DFT results

formula & system & functional & shortest C-Ru distance (adsorbate C, surface Ru) [Å] & shortest H-Ru distance (adsorbate H, surface Ru) [Å] & maximum C-C bond length within the adsorbate [Å] & C–H bond length in the adsorbate [Å] \\
\hline
chd adsorbed on Ru(0001) precovered with 1.9 (EtCp) per nm² & 1.59 nm² cell, chd: 1,3-cyclohexadiene & rev-vdW-DF2 & 2.17 & 1.92 & 1.53 & 1.15 \\